Within MACE-MPA-0 (machine-learned potential), LaYCu2O2Te2 (P4mm) is found to have a lowest ω_opt(Γ) (< 0 if imaginary) of 50.29 cm-1.

Within HSE06, TlAgCd2F4Cl2 (I4mm, no. 107) (at 1 GPa) (remark: doubtful: it relaxed to a cell whose proportions differ from the given one's by over 8%; without LO-TO splitting) is found to have a maximum zone-center phonon frequency (no LO-TO splitting) of 451 cm-1.

Hf2ZrInC (P4/mmm, no. 123) was studied in HSE06, where its calculated E_gap equals 0.0 eV.

Within r2SCAN+D3(BJ)-ATM+SOC, Zr2Sn (P4/nmm) is found to have an atomic volume of 23 Å3/atom.

Within r2SCAN, BaPdZn2Ga (Imm2) (at 2 GPa) is found to have an a of 4.491 Å, a b lattice parameter of 4.494 Å, a unit-cell parameter c of 10.39 Å, a ρ of 7.038 g cm⁻³, an average nearest-neighbor distance of 2.721 Å and a ⟨d_NN⟩ (Pd site, 4-fold coordination) of 2.553 Å.

Cs3RbCu2P2 (Pm, no. 6) (-3.6% biaxial strain in the (100) plane) was studied in r2SCAN, where its atomic volume equals 32 Å3/atom.

Within SevenNet-l3i5+D3(BJ) (machine-learned potential), Cs2Rb2Li2BiSb (Pm, no. 6) (remark: doubtful: it relaxed to a cell whose proportions differ from the given one's by over 8%) is found to have a bulk modulus B_0 of 15 GPa.

W3Te5S (Cm) was studied in optB88-vdW (remark: without LO-TO splitting), where its maximum zone-center phonon frequency (no LO-TO splitting) equals 347 cm-1.